Formula	Symmetry	Case	Theory	Remark	Substitution energy [eV]
Cd₄Zn₂STe₅	P1	gallium-for-zinc substitution (Ga(Zn)) (site 1 of 2), 1 in every 6 substituted	PBEsol	-	0.91
ZrPtS3Se	P3m1	Sb substituting for S (site 3 of 3), 1 in 12	r2SCAN+rVV10	doubtful: it includes the strain energy of another functional's geometry	3.10